Computed values

orthorhombic AgCuBa2 [Pmc21]
functional: r2SCAN
intraband plasma frequency: 2.39 eV
√⟨v_F²⟩: 3.43 ×10⁵ m/s
ρ·λ: 31.6 ×10⁻¹⁶ Ω m²
ωp,min: 2.16 eV
largest principal value of ωp: 2.64 eV
ρ0λ along the best axis: 27.1 ×10⁻¹⁶ Ω m²

tetragonal AlZn2Ag5Ca2 [P4/mbm]
functional: r2SCAN
abs. cross section per particle volume (small sphere in water, 400–700 nm): 23 μm²/μm³
abs. cross section per particle volume (small sphere in water, 700–1350 nm): 2.0 μm²/μm³

trigonal RhNa2Rb3F9 [P-3m1]
functional: r2SCAN
E(VB) − E(VB−1) in the spin channel of the valence-band maximum: 0.00 eV

trigonal TaBaTeO6 [P-31c]
functional: r2SCAN
mean Bader atomic volume of barium: 26.3 Å3
mean Bader atomic volume of tantalum: 9.5 Å3
mean Bader atomic volume of tellurium: 11.1 Å3
mean Bader atomic volume of oxygen: 16.4 Å3